DFT results

Crystal, Symmetry, System, Method, Remark, Result
orthorhombic disilicon dinitride oxide, "Cmc21, no. 36", Co in an interstitial position, r2SCAN with HSE06 band edges, a lower state may be missing; less sure for a partly filled d or f shell; an unsure finite-size correction; the host's gap may be too narrow, (+2/+1) charge transition level above the VBM 1.76 eV; (+2/+1) charge transition level below the CBM 4.85 eV
gaseous Zn(iBu), -, name: isobutylzinc, ωB97M-V without VV10//ωB97X-D3(BJ), not checked against measurements, isotropic static electronic polarizability 13.8 Å³
the reaction Ti(CH3CH(CH3)O)4(g) + 2 SiH4(g) → TiSi2(s) + 4 CH3C(CH3)O(g) + 6 H2(g), -, -, ωB97M(2) with measured sublimation enthalpies and rev-vdW-DF2's formation energy of the solid, the same calculation in ωB97M-V missed its lab check, ΔH_rxn(298 K) 4.38 eV
tetragonal SrAuSi3, "I4mm, no. 107", relaxed using the r2SCAN functional, HSE06 + Boltzmann transport with a constant relaxation time, the same calculation in r2SCAN missed its lab check on Hall coefficients for a constant mean free path; so anisotropic that a polycrystal's value can lie far from the mean, "ordinary RH at 295 K (H ∥ a, low-field limit, negative if electron-like) 5.74 ×10⁻¹⁰ m³/C; ordinary weak-field Hall coefficient at 295 K with the field along the c axis (negative for electron-like carriers) 5.91 ×10⁻¹⁰ m³/C; orientationally averaged weak-field ordinary Hall coefficient at 295 K 5.80 ×10⁻¹⁰ m³/C"
gas-phase dissociative ionization e⁻ + HfCl2(OMe)2 → HfCl(OMe)2⁺ + Cl + 2 e⁻, -, -, PBE0-D3(BJ)//ωB97X-D3(BJ), not checked against measurements, thermochemical threshold at 0 K 11.79 eV
the aqueous reaction SiF3(OSiH3) + H3PO4 → SiF3(OP(O)(OH)2) + SiH3(OH), -, "undissociated molecules at 1 mol/L in pure water, no explicit solvent", DLPNO-CCSD(T)/CBS//B3LYP-D4 plus ωB97M-V/SMD solvation, checked against only a few measurements, ΔG of reaction (25 °C) 26.6 kJ/mol
gas-phase reaction POCl3 → POCl2 + Cl, -, -, a collision-limit estimate on PBE0-D3(BJ), not checked against measurements, log10 of the upper-bound first-order rate constant (s⁻¹) in the high-pressure limit at 200 °C -21.2; log10 of the upper-bound first-order rate constant (s⁻¹) in the high-pressure limit at 300 °C -14.4; log10 of the upper-bound first-order rate constant (s⁻¹) in the high-pressure limit at 400 °C -9.6
interstitial O at the coincidence interface of tetragonal WSi2(110) with N-terminated TiN(111), -, "one solute atom per 0.71 nm², matched at 4:9 surface cells, rotated by 0.2°, TiN strained by 1.2% and 0.4%", PBEsol, "not checked against measurements; an idealized interface, with no sites tried inside the TiN", "segregation energy at the most stable site, relative to an interstitial site in bulk WSi2 (negative = favourable) -3.91 eV"